Computed values

Crystal & Space group & System & Theory & Result \\
\hline
Pb2CdBeTe4 & P3m1 & - & r²SCAN & atomic volume 36.5 Å³ per atom \\
SrLaAgS$_2$Se & Cmcm & - & evGW@r2SCAN & calculated bandgap 3.34 eV \\
Mg$_3$SnSi$_2$O$_8$ & C2/m & -1% isotropic strain within the (100) plane & GW (G0W0@HSE06) & calculated minimum direct band gap 4.539 eV \\
SrCuSi2 & Cmcm & - & HSE06 & N(E) within ~0.2 eV of E$_F$ 0.253 states/eV per atom \\